First-principles data

HfO2 (amorphous, 6.7 surface OH per nm²), F atom (bonded to Si, and to Hf of the surface) of intact adsorbed SiMe3F, adsorbate coverage of 0.84 per nm² | r2SCAN+rVV10 (remark: one small patch, and a learned potential made the glass) | d_F-Si: 1.65 Å | r(F_ads–Hf_surf): 2.36 Å | z − z(top heavy atom of the adsorbate-free surface): -1.3 Å